Task: estimate the HSE06 result for ZrGe2 (space group P4/nmm).
Answer: electronic DOS in a window of about ±0.2 eV centered on the Fermi energy 0.601 states/eV per atom

Q: What does HSE06 give for La6Co2Pt intermetallic (space group P-31m, #162)?
A: The electronic DOS in a window of about ±0.2 eV centered on the Fermi energy is 0.656 states/eV per atom.

Q: What does r2SCAN give for CuInSn intermetallic (space group F-43m, #216) (uniaxially strained by -1% along [100])?
A: The electronic DOS in a window of about ±0.2 eV centered on the Fermi energy is 0.339 states/eV per atom and the mean magnitude of the group velocity on the Fermi surface is 11.84 10⁵ m/s.

Q: What does WC give for IrB (iridium boride) (space group P-6m2, #187)?
A: The electronic DOS in a window of about ±0.2 eV centered on the Fermi energy is 0.406 states/eV per atom and the mean magnitude of the group velocity on the Fermi surface is 4.411 10⁵ m/s.

Q: What does vdW-DF-cx give for W3Si2 (tungsten silicide) (space group P4/mbm, #127) (under biaxial strain of +2% in the (001) plane, other dimensions fixed)?
A: The electronic DOS in a window of about ±0.2 eV centered on the Fermi energy is 0.539 states/eV per atom.

Q: What does LDA give for HfS2 (space group P63/mmc) (on the lattice of TiS2)?
A: The electronic DOS in a window of about ±0.2 eV centered on the Fermi energy is 0.154 states/eV per atom.

Q: What does LAK give for LiSe8 (lithium selenide) (space group Cm, #8) (remark: doubtful: the average over energy may be far from the value at the Fermi level itself, and can even change the other way)?
A: The electronic DOS in a window of about ±0.2 eV centered on the Fermi energy is 0.251 states/eV per atom.

Q: What does r2SCAN give for Mn3Ag2 intermetallic (space group I4/mmm, #139)?
A: The electronic DOS in a window of about ±0.2 eV centered on the Fermi energy is 0.601 states/eV per atom, the spin polarization ratio near the Fermi energy is -54.16 %, the polycrystalline shear modulus in the Voigt-Reuss-Hill approximation is 36.04 GPa, the Hill-averaged Young's modulus is 94.49 GPa, the elastic tensor component C11 is 181.9 GPa and the elastic tensor component C12 is 13.34 GPa.

Task: estimate the LDA result for A15 V3Si (sheared by +2.25% between the [110] and [001] axes).
Answer: electronic DOS in a window of about ±0.2 eV centered on the Fermi energy 1.525 states/eV per atom

Q: What does WC give for BaPbTa2O6 (barium lead tantalum oxide) (space group P4/mmm, #123)?
A: The electronic DOS in a window of about ±0.2 eV centered on the Fermi energy is 0.345 states/eV per atom.

Task: estimate the LDA result for Mo4Ru5Al intermetallic (space group P4/mmm, #123).
Answer: electronic DOS in a window of about ±0.2 eV centered on the Fermi energy 0.972 states/eV per atom

Q: What does r2SCAN give for V3Si4Ge2 (space group C2, #5)?
A: The electronic DOS in a window of about ±0.2 eV centered on the Fermi energy is 0.543 states/eV per atom.

Task: estimate the optB88-vdW result for AgPd2Zn intermetallic (space group Fm-3m, #225) (lattice parameters set to MgPd2Zn values).
Answer: electronic DOS in a window of about ±0.2 eV centered on the Fermi energy 0.212 states/eV per atom and mean magnitude of the group velocity on the Fermi surface 8.761 10⁵ m/s

Q: What does r²SCAN+SOC give for WRu4NiAl2 (space group R-3m)?
A: The electronic DOS in a window of about ±0.2 eV centered on the Fermi energy is 0.652 states/eV per atom.

Task: estimate the r2SCAN result for YCuSi (yttrium copper silicide) (space group P4/nmm, #129) (at 3 GPa).
Answer: electronic DOS in a window of about ±0.2 eV centered on the Fermi energy 0.329 states/eV per atom

Q: What does r²SCAN+SOC give for MgYAg2 (space group P4/mmm)?
A: The electronic DOS in a window of about ±0.2 eV centered on the Fermi energy is 0.537 states/eV per atom and the mean magnitude of the group velocity on the Fermi surface is 6.228 10⁵ m/s.

Q: What does r²SCAN+SOC give for Ti3Mo4 intermetallic (space group I4/mmm, #139) (-1.6% equibiaxial strain in (001))?
A: The electronic DOS in a window of about ±0.2 eV centered on the Fermi energy is 0.972 states/eV per atom.

Task: estimate the rev-vdW-DF2+SOC result for FeMn2S4 (space group C2/m).
Answer: electronic DOS in a window of about ±0.2 eV centered on the Fermi energy 0.615 states/eV per atom, maximum site-projected spin moment 0.901 μ_B and maximum absolute site-resolved orbital moment m_orb 0.002 μ_B

Q: What does LDA give for Ti3CoPd2Ge3 (space group Amm2) (+1% biaxial strain in the (001) plane)?
A: The electronic DOS in a window of about ±0.2 eV centered on the Fermi energy is 0.831 states/eV per atom.

Task: estimate the BEEF-vdW result for Ta2Se (tantalum selenide) (space group P4/nmm, #129) (under biaxial strain of -3% in the (001) plane, other dimensions fixed).
Answer: electronic DOS in a window of about ±0.2 eV centered on the Fermi energy 0.754 states/eV per atom, energy relative to the unstrained structure 37.28 meV/atom and mean in-plane stress σ∥ (positive = tensile) -10.57 GPa

Q: What does r²SCAN+rVV10 give for LiGaSTe (space group P3m1, #156)?
A: The electronic DOS in a window of about ±0.2 eV centered on the Fermi energy is 0.294 states/eV per atom.

Q: What does r²SCAN+rVV10 give for CoSn2 intermetallic (space group I4/mcm, #140) (uniaxially strained by -2.25% along [001])?
A: The electronic DOS in a window of about ±0.2 eV centered on the Fermi energy is 0.416 states/eV per atom.

Q: What does vdW-DF give for Ta3Nb2Ni intermetallic (space group Cmmm, #65)?
A: The electronic DOS in a window of about ±0.2 eV centered on the Fermi energy is 0.931 states/eV per atom.

Q: What does TASK give for HfZrTaS6 (hafnium zirconium tantalum sulfide) (space group R3, #146) (lattice parameters set to HfZrTaSe6 values)?
A: The electronic DOS in a window of about ±0.2 eV centered on the Fermi energy is 0.524 states/eV per atom.